With MACE-MPA-0 (machine-learned potential), we obtain for FeNiSe2 (space group P-3m1) a bulk modulus K of 63 GPa.
With PBEsol, we obtain for LiNbO3-type LiTaO3 a bulk modulus K of 134 GPa. In experiments on it, the bulk modulus is 126.36 GPa (trigonal, 298 K, adiabatic, Hill average of single-crystal elastic constants).
With PBE, we obtain for cubic BaSnO3 (space group Pm-3m, No. 221) a bulk modulus K of 128 GPa. In the lab, BaSnO3 (Pm-3m) shows a bulk modulus of 146 GPa (cubic, ceramic).
With PBEsol, we obtain for WMo2Si6 (space group C222, No. 21) a bulk modulus K of 226 GPa.
Calculations on ScInAl2O6 (space group R3, No. 146) with SevenNet-l3i5+D3(BJ) (machine-learned potential) yield a bulk modulus K of 180 GPa.
Calculations on BaTaO3 (space group Pm-3m, No. 221) with PBE yield a bulk modulus K of 177 GPa.
Calculations on BiCrO3 (space group R32, No. 155) with MACE-MPA-0 (machine-learned potential) yield a bulk modulus K of 145 GPa.
With SevenNet-0 (machine-learned potential), we obtain for Hf4Ta3NbRe4 (space group P2/m) a bulk modulus K of 195 GPa.